Crystal	Space group	Case	Functional	Result
BaF₄	P2₁/m	(101) face, top layer 0.5 F (out of 2 F), then 1.5 F (out of 2 F) and Ba	r2SCAN meta-GGA	surface energy 0.36 J/m²
SrCaSe2	P4/nmm	Sr on Ca's site, in the growth that favours it most	r2SCAN+rVV10 with HSE06 band edges	formation energy with Fermi level at valence band top (charge 0) -0.03 eV
monoclinic ZrO2	P21/c	Mg on Zr's site next to Y on Zr's site	HSE06 hybrid DFT	binding energy (positive if they attract) (Mg_Zr(0) + Y_Zr(-1) → Mg_Zr–Y_Zr(-1)) 0.20 eV; binding energy (positive if they attract) (Mg_Zr(-2) + Y_Zr(-1) → Mg_Zr–Y_Zr(-3)) -0.25 eV
La₂(SeO₃)₃	Pnma	calcium incorporated on the lanthanum sublattice (Ca_La)	r2SCAN with HSE06 band edges	unpaired electrons (charge +1) 0.00; unpaired electrons (charge 0) 1; unpaired electrons (charge -1) 0.00